{"formula": "Pd3Cu3Sn2", "sg": "Pmm2", "case": "neutral Pd on the Cu site (site 1 of 2), 32-atom cell", "xc": "HSE12s", "density of states within about 0.4 eV of the Fermi level [states/eV per atom]": 0.271}
{"formula": "W3MoSi2C6", "sg": "P3m1", "case": "neutral Si monovacancy (site 1 of 2), 48-atom cell", "xc": "r2SCAN", "density of states within about 0.4 eV of the Fermi level [states/eV per atom]": 0.413}
{"formula": "(010)-oriented Ti2Ta4Nb surface", "sg": "P-1", "case": "6.1 Å film", "xc": "r2SCAN", "work function [eV]": 4.0}
{"formula": "(0001)-oriented Ti2Pd2Sn surface", "sg": "R-3m", "case": "4.7 Å film", "xc": "r2SCAN+D3(BJ)-ATM", "density of states within about 0.2 eV of the Fermi level [states/eV per atom]": 0.550, "spin polarisation near the Fermi level [%]": 48.71, "largest spin moment on one atom [μB]": 0.614}
{"formula": "Mg5NiO6", "sg": "C2/m", "case": "neutral O vacancy (site 2 of 2), 36-atom cell", "xc": "r2SCAN", "net spin moment of the cell [μB]": 6, "largest spin moment on one atom [μB]": 1.643}
{"formula": "CuAlCl4", "sg": "I-4", "case": "Al-site Ti, 1 in 5", "xc": "HSE06", "theoretical gap between filled and empty levels [eV]": 2.555, "net spin moment of the cell [μB]": 1, "largest spin moment on one atom [μB]": 0.843}
{"formula": "Sr2IrAuC", "sg": "P4/mmm", "case": "B substituting for C, 1 in 6", "xc": "r2SCAN", "substitution energy [eV]": 0.8}
{"formula": "BaAgSi", "sg": "P213", "xc": "r2SCAN", "density of states within about 0.4 eV of the Fermi level [states/eV per atom]": 0.502}